{"compound": "AgPdRhZr", "space_group": "#47", "method": "HSE", "calculated band gap [eV]": 0.0}
{"compound": "PbGe2Si5", "space_group": "#8", "method": "r2SCAN+SOC", "remark": "doubtful: the gap is so narrow that the bands may be crossed or inverted", "calculated band gap [eV]": 0.1}
{"compound": "Zr2N2Te", "space_group": "#194", "method": "HSE", "density of states within about 0.2 eV of the Fermi level [states/eV per atom]": 0.052}
{"compound": "RhNaSe2", "space_group": "#166", "method": "HSE", "calculated smallest direct gap [eV]": 1.841}
{"compound": "AlInNa2SeS3", "space_group": "#1", "method": "PET-OMat-S (machine-learned potential)", "lowest optical phonon at the zone centre (negative if imaginary) [cm⁻¹]": 67.66}
{"compound": "Ga5ScN6", "space_group": "#8", "method": "RPA@r2SCAN", "energy of mixing from GaN and ScN in the F-43m structure [meV/atom]": 44.28}
{"compound": "Ta6C3N", "space_group": "#146", "method": "MACE-MPA-0 (machine-learned potential)", "lowest optical phonon at the zone centre (negative if imaginary) [cm⁻¹]": 108.5}
{"compound": "Sc2NbGaC", "space_group": "P4/mmm", "method": "WC", "remark": "without LO-TO splitting", "highest zone-center phonon [cm⁻¹]": 653}
{"compound": "Pd3ScMg2", "space_group": "#123", "method": "rev-vdW-DF2", "density of states within about 0.2 eV of the Fermi level [states/eV per atom]": 0.462}
{"compound": "VWGe", "space_group": "P-62m", "method": "PET-OMAD-S (machine-learned potential)", "elastic constant C44 [GPa]": 76.32, "Poisson's ratio (Hill average)": 0.347, "longitudinal speed of sound in a polycrystal [km/s]": 5.171, "transverse speed of sound in a polycrystal [km/s]": 2.504, "elastic Debye temperature [K]": 343.4}
{"compound": "Al4Ga2AuLa", "space_group": "#123", "method": "r²SCAN", "resistivity from phonons at 300 K (in the basal plane) [μΩ cm]": 27.34, "resistivity from phonons at 300 K (along c) [μΩ cm]": 36.53, "electron-phonon coupling constant λ": 0.294, "electrons' mean free path at 300 K [nm]": 10.83}
{"compound": "PdCs2F6", "space_group": "#164", "system": "20 GPa", "method": "r2SCANh", "calculated band gap [eV]": 3.7}